## Sr3Mg2 (P4/mmm), (101)-oriented surface, 12.3 Å thick layer
BLYP results
calculated energy gap: 0.00 eV

## TiAu2 (I4/mmm), Ni substituting for Au, 1 in 18
r²SCAN results
density of states N(E) averaged over approximately EF ± 0.4 eV: 0.525 states/eV per atom
spin polarization near the Fermi level: 39.36 %
net μ_spin per cell: 3.882 Bohr magnetons
largest atomic spin magnetic moment: 0.453 Bohr magnetons

## LaNb2O6 (C2/m), (110)-oriented surface, 14.7 Å thick layer
BEEF-vdW results
remark: doubtful: it includes the strain energy of another functional's geometry
surface energy σ: 0.61 J/m2

## YScIn2N4 (P4mm), Hg substituting for In (site 1 of 2), 1 in 8
BLYP results
remark: doubtful: a missing or small moment may come from starting with too little spin, or none
net μ_spin per cell: 0.000 Bohr magnetons
largest atomic spin magnetic moment: 0.000 Bohr magnetons

## Hf2CuZn6 (P-3m1)
BEEF-vdW results
remark: doubtful: it includes the strain energy of another functional's geometry
E_f: -0.10 eV atom⁻¹

## Pd7Al3 (C2/m), (110)-oriented surface, 11.6 Å thick layer
r2SCAN+D3(BJ) results
density of states N(E) averaged over approximately EF ± 0.2 eV: 0.323 states/eV per atom

## Ru5Ir2Ni3 (P3m1)
PBEsol results
E_f: 0.04 eV atom⁻¹

## NaO (P63/mmc), neutral Na vacancy (site 2 of 2), 32-atom cell
r²SCAN results
mean radial displacement of the defect's first coordination shell (positive outward): 0.031 Å
largest displacement of a host atom: 0.128 Å

## SrRh2SiAs (I4mm), neutral Si-on-Rh antisite defect, 25 atoms per supercell
HISS results
density of states N(E) averaged over approximately EF ± 0.4 eV: 0.280 states/eV per atom

## Nb2V3Rh (P6_3/mmc)
HSE06 results
bulk modulus B: 230 GPa

## Au2Ag2SnBi (I4mm), (100)-oriented surface, 6.2 Å thick layer
SG4 results
remark: doubtful
vacuum work function: 4.12 eV

## CaRhZn (Pnma), (010)-oriented surface, 4.4 Å thick layer
SevenNet-0 (machine-learned potential) results
surface energy σ: 0.79 J/m2

## W5MoIr5Cu (Pm), vanadium on the W site (site 5 of 5), 1/10 substitution
MS0 results
density of states N(E) averaged over approximately EF ± 0.4 eV: 0.609 states/eV per atom

## ordered Cd0.8Zn0.2Te (Cm), neutral Cd monovacancy (site 4 of 4), vs. pure elements, 30 atoms/cell
PET-OMAD-S (machine-learned potential) results
E_form: 2.22 eV

## Y2Pd3RhGe4 (P-4m2)
HSE06 results
density of states N(E) averaged over approximately EF ± 0.4 eV: 0.386 states/eV per atom

## CoAl2 (P4/mmm), Ge substituting for Al, 1 in 16
PET-OMat-S (machine-learned potential) results
substitutional energy: 0.60 eV

## U2W (I4/mmm), (100) surface, 6.8 Å film
r2SCAN+SOC results
density of states N(E) averaged over approximately EF ± 0.2 eV: 2.196 states/eV per atom

## ScBi3S6 (P2_1/m)
HSE06 results
remark: doubtful: it includes the strain energy of another functional's geometry
E_f: -0.73 eV atom⁻¹

## NbMoO4 (I-4m2)
PBEsol results
remark: without LO-TO splitting
highest optical phonon frequency at Γ: 590 cm^-1

## W2Mo2S5Te3 (Pm), neutral W-on-Mo antisite defect (next to 4 S and 2 Te), vs. pure elements, 24 atoms/cell
vdW-DF3-opt1 results
remark: doubtful: it includes the strain energy of another functional's geometry
E_form: 0.36 eV

## MgCdZnS3 (Cm)
r2SCANh results
calculated maximum gap around the Fermi energy: 3.174 eV
calculated energy gap between occupied and unoccupied states: 3.174 eV

## Zr2VTe6 (C2/m), sheet, 2 layers
LDA results
density of states N(E) averaged over approximately EF ± 0.2 eV: 0.667 states/eV per atom
spin polarization near the Fermi level: 68.39 %
largest atomic spin magnetic moment: 1.633 Bohr magnetons

## AgAl4 (I4/m), Sn on the Al site (site 1 of 2), 1/32 substitution
SOGGA11 results
density of states N(E) averaged over approximately EF ± 0.4 eV: 0.387 states/eV per atom

## MgScPd5Pt (I212121)
HSE06 results
E_f: -0.83 eV atom⁻¹